Calculated properties

crystal  system  functional  remark  result
bare W(110) surface  C atom (bonded to 3 H and Si; one of 2 alike) of intact adsorbed SiMe2(NMe2)2, adsorbed at an areal density of 0.88/nm²  r2SCAN on r2SCAN+rVV10 geometries  at best metastable, as a reacted form is lower  Bader charge of C (ground state) -0.76 e; Bader charge of C (with the core hole, counting its charge) -1.45 e; adsorbate's gain of Bader electrons with the core hole (which overstates the charge transfer) 0.48
amorphous multicomponent oxide with In, Ga and Zn cations in a mole ratio of 1:3:2  O atom (bonded to 1 In, 1 Ga and 1 Zn; 2.99 Å from the defect) at an O vacancy (charge 0; the missing O was bonded to 1 In, 1 Ga and 2 Zn; nearest metals Ga at 1.5 Å, Zn at 1.5 Å, Zn at 2.3 Å, In at 2.7 Å and Ga at 3.4 Å)  LAK on r2SCAN geometries  such values missed their lab check; a learned potential made the glass  quadrupole coupling C_Q of ¹⁷O 5.61 MHz
gas-phase reaction Al(MeCp)(CH3)2 → Al(CH3)2 + MeCp  -  CCSD(T)//PBE0-D3(BJ)  not checked against measurements  reaction enthalpy at 298 K 327.9 kJ/mol
the gas-phase abstraction SiH(CH3)3 + O → SiH(CH2)(CH3)2 + OH  -  ωB97X-D3(BJ)  -  reaction entropy at 298 K and 1 bar 41.0 J/(mol K); zero-point contribution to the reaction enthalpy -14.2 kJ/mol